Calculated properties

Q: What does r2SCAN+U shifted to the HSE06 gap give for MoTiZrO6 in Pc?
A: The refractive index at 589 nm nearly normal to the bc plane is 2.29, the refractive index for 589 nm light polarised parallel to the b-axis is 2.35 and the refractive index n for 589 nm light polarised at 10° to the c axis is 2.57.

Q: What does r2SCAN shifted to the HSE06 gap give for Ag3SbS4 in Pmn21?
A: The na(589 nm) is 2.80, the refractive index for 589 nm light polarised parallel to the b-axis is 2.92 and the refractive index nc at 589 nm is 2.93.